monoclinic MgSb5 [C2/m, monoclinic] by r2SCAN+rVV10 => density 5.53 g/cc, energy relative to the most stable decomposition products 82 meV/atom, crystal binding energy relative to isolated atoms 2.69 eV/atom, total density of states (TDOS) at E_F 0.07 per eV per atom
triclinic MoNi3O6 [P-1, triclinic] by r2SCAN+U => density 5.98 g/cc, energy relative to the most stable decomposition products 36 meV/atom
orthorhombic ScYF6 [Pmc21, orthorhombic] by r²SCAN => density 4.50 g/cc, energy relative to the most stable decomposition products 37 meV/atom, crystal binding energy relative to isolated atoms 6.01 eV/atom
AuCrSnTe5 [Pm] by r2SCAN+rVV10 => density 7.27 g/cc, energy relative to the most stable decomposition products 17 meV/atom, crystal binding energy relative to isolated atoms 3.19 eV/atom, total density of states (TDOS) at E_F 0.12 per eV per atom
trigonal ordered Sr0.4Ca0.6O [P-3m1, trigonal] by r²SCAN => density 4.13 g/cc, energy relative to the most stable decomposition products 27 meV/atom, crystal binding energy relative to isolated atoms 5.50 eV/atom
RuWO4N [C2/c] by r2SCAN+rVV10 => density 7.80 g/cc, energy relative to the most stable decomposition products 207 meV/atom, crystal binding energy relative to isolated atoms 5.87 eV/atom, total density of states (TDOS) at E_F 0.07 per eV per atom
monoclinic SnPt3Se6 [Pm, monoclinic], no spin by r2SCAN+rVV10 => density 9.01 g/cc, crystal binding energy relative to isolated atoms 4.26 eV/atom, total density of states (TDOS) at E_F 0.075 per eV per atom
orthorhombic AlSr2O3 [Immm, orthorhombic] by r²SCAN => density 4.77 g/cc, energy relative to the most stable decomposition products 176 meV/atom, crystal binding energy relative to isolated atoms 5.41 eV/atom, total density of states (TDOS) at E_F 0.08 per eV per atom
orthorhombic CoMoMg [Pnma, orthorhombic] by r²SCAN => density 6.50 g/cc, energy relative to the most stable decomposition products 218 meV/atom, crystal binding energy relative to isolated atoms 3.80 eV/atom, total density of states (TDOS) at E_F 0.53 per eV per atom
monoclinic ordered Mg0.25Zn0.75S [C2, monoclinic] by r²SCAN => density 4.03 g/cc, energy relative to the most stable decomposition products 172 meV/atom, crystal binding energy relative to isolated atoms 3.23 eV/atom
In2WN4 [P31] by r²SCAN => density 6.83 g/cc, energy relative to the most stable decomposition products 88 meV/atom, crystal binding energy relative to isolated atoms 4.73 eV/atom
rhombohedral CuFeB2O6 [R-3, rhombohedral] by r2SCAN+U => density 4.50 g/cc, energy relative to the most stable decomposition products 81 meV/atom
monoclinic CuNa2O2 [C2/m, monoclinic] by r2SCAN+U => density 3.82 g/cc
orthorhombic InY3BaSi2 [Pnma, orthorhombic] by r²SCAN => density 4.92 g/cc, energy relative to the most stable decomposition products 114 meV/atom, crystal binding energy relative to isolated atoms 4.36 eV/atom, total density of states (TDOS) at E_F 0.67 per eV per atom
orthorhombic CuCsPo3Se [P212121, orthorhombic] by r2SCAN+rVV10 => density 7.25 g/cc, energy relative to the most stable decomposition products 107 meV/atom, crystal binding energy relative to isolated atoms 2.85 eV/atom
hexagonal FeSe [P63/mmc] by r²SCAN => density 6.33 g/cc, energy relative to the most stable decomposition products 152 meV/atom, crystal binding energy relative to isolated atoms 3.86 eV/atom [experimental value: density = 6.7 g/cm³ (hexagonal, 298 K); FeSe (P4/nmm): cohesive energy = 707 kJ/mol (heats of formation)]
rhombohedral ReTi5La8O24 [R-3, rhombohedral] by r2SCAN+U => density 6.74 g/cc, energy relative to the most stable decomposition products 33 meV/atom
trigonal Sn3AlBa [P-3, trigonal] by r²SCAN => density 5.25 g/cc, energy relative to the most stable decomposition products 86 meV/atom, crystal binding energy relative to isolated atoms 3.41 eV/atom, total density of states (TDOS) at E_F 0.18 per eV per atom
tetragonal Mo2CsBr7 [I41/amd, tetragonal] by r2SCAN+U+rVV10 => density 4.82 g/cc, energy relative to the most stable decomposition products 69 meV/atom
monoclinic BeMn6Nb6Si3As2 [P21/m, monoclinic] by r²SCAN => density 7.36 g/cc, energy relative to the most stable decomposition products 1 meV/atom, crystal binding energy relative to isolated atoms 5.05 eV/atom, total density of states (TDOS) at E_F 0.35 per eV per atom
CuMnTeO4F2 [Pna21] by r2SCAN+U => density 5.43 g/cc
tetragonal NiCa2LiN2 [P42/mnm, tetragonal] by r²SCAN => density 3.18 g/cc, energy relative to the most stable decomposition products 18 meV/atom, crystal binding energy relative to isolated atoms 4.09 eV/atom
monoclinic Sn2SrSe5 [P21/m, monoclinic] by r²SCAN => density 5.21 g/cc, energy relative to the most stable decomposition products 70 meV/atom, crystal binding energy relative to isolated atoms 3.46 eV/atom, total density of states (TDOS) at E_F 0.14 per eV per atom
tetragonal AuV3Ba [P4/nmm, tetragonal] by r²SCAN => density 7.29 g/cc, energy relative to the most stable decomposition products 261 meV/atom, crystal binding energy relative to isolated atoms 3.95 eV/atom, total density of states (TDOS) at E_F 1.25 per eV per atom
tetragonal PdDy2GeO6 [P42/mnm, tetragonal] by r²SCAN => density 7.86 g/cc, energy relative to the most stable decomposition products 319 meV/atom
orthorhombic Pd2Mn2B [Cmmm, orthorhombic] by r²SCAN => density 7.95 g/cc, crystal binding energy relative to isolated atoms 4.33 eV/atom, total density of states (TDOS) at E_F 0.395 per eV per atom
Ca3Y3Ni4Al6O24 [R-3c] by r²SCAN => density 4.47 g/cc, energy relative to the most stable decomposition products 64 meV/atom, crystal binding energy relative to isolated atoms 5.90 eV/atom
monoclinic Zr5CaC3 [Cm, monoclinic] by r²SCAN => density 5.37 g/cc, energy relative to the most stable decomposition products 221 meV/atom, crystal binding energy relative to isolated atoms 6.45 eV/atom, total density of states (TDOS) at E_F 0.63 per eV per atom
PbHfO4 [P2/c] by r²SCAN => density 8.30 g/cc, energy relative to the most stable decomposition products 75 meV/atom, crystal binding energy relative to isolated atoms 5.73 eV/atom
Zn3CoTe4 [P-4m2] by r2SCAN+rVV10 => density 5.77 g/cc, crystal binding energy relative to isolated atoms 2.89 eV/atom
CuZrO3 [P21] by r²SCAN => density 6.00 g/cc, energy relative to the most stable decomposition products 41 meV/atom, crystal binding energy relative to isolated atoms 6.13 eV/atom
trigonal HfMnN2 [P3m1, trigonal] by r2SCAN+U => density 8.68 g/cc, energy relative to the most stable decomposition products -54 meV/atom